DFT results

Crystal; Symmetry; System; Method; Remark; Result; measured
(11-20)-oriented CInNbTa surface; No. 187; 6.3 Å thick; DFT-HSE06; doubtful: it includes the strain energy of another functional's geometry; specific surface energy 2.40 J m-2; -
(111)-oriented H6Li2Pt surface; No. 225; 3.8 Å thick; DFT-r2SCAN; -; EA 2.24 eV; -
wurtzite OZn; -; point defect Mo_Zn, on 1 of 18 sublattice sites; r2SCAN+rVV10; doubtful; net spin magnetization integrated over the cell 2 μB; -
Cu3SbTe4; No. 121; -; DFT-PBEsol; -; formation energy from the elements -0.01 eV atom⁻¹; -
HfSe10Sn4; No. 164; -; r2SCAN+D3(BJ); -; "unit-cell parameter a 3.809 Å; cell parameter along the c axis 31.17 Å"; -
La3Pd4Ge4; C2/m; Si substituting for Ge (5-fold site), 1 in 12; DFT-HSE06; doubtful: it includes the strain energy of another functional's geometry; substitution energy E_sub -0.17 eV; -
johachidolite (AlB3CaO7); -; neutral point defect V_B (site 1 of 2), simulation box of 48 atoms; GW (G0W0 from r2SCAN); -; "calculated largest Eg near the Fermi energy 4.931 eV; calculated HOMO-LUMO gap 2.224 eV"; -
(101)-oriented CuOPTh surface; No. 129; 10.5 Å thick; HSE12s+SOC; doubtful: it includes the strain energy of another functional's geometry; specific surface energy 1.45 J m-2; -
Ca2Ni12P7; No. 174; point defect Sr_Ca (15-fold site), on 1 of 4 sublattice sites; rVV10; -; electronic density of states near the Fermi level (within about 0.4 eV) 0.562 states/eV per atom; -
B4RuU; No. 65; -; PBEsol+SOC; -; electronic density of states near the Fermi level (within about 0.4 eV) 0.868 states/eV per atom; -
Ba3PdPt2Mn3Ga3; Cm; -; DFT-r2SCAN; -; "electronic density of states near the Fermi level (within about 0.4 eV) 0.453 states/eV per atom; spin polarization near the Fermi level 14.93 %; largest single-site spin moment (m_max) 4.050 μB; alloy formation enthalpy from the R3m parent compounds BaPdMnGa and BaPtMnGa -0.152 meV/atom"; -
(110)-oriented MnP-type PtSi surface; -; 9.1 Å thick; DFT-PBEsol; -; work function 4.85 eV; PtSi (Pnma): work function 4.97 eV